{"compound": "thermal ALD of TiSi2 on Si-terminated C49-TiSi2(021) (axes a < c < b) from TiCpCl3, then SiH4", "system": "doses: 10 Pa for 2 s then 100 Pa for 10 s, with 5 s purges", "method": "a mean-field microkinetic model on RPBE//rev-vdW-DF2 (worse than guessing on published processes)", "remark": "this model missed its lab check; the model has no sink for the precursor's carbon, so any that stays limits growth; no growth of TiSi2; that may be false, as this functional puts deposition too far uphill", "net Si gain per ALD cycle at a substrate temperature of 400 °C [atoms/nm²]": 0.00, "net Ti gain per ALD cycle at a substrate temperature of 400 °C [atoms/nm²]": 0.00}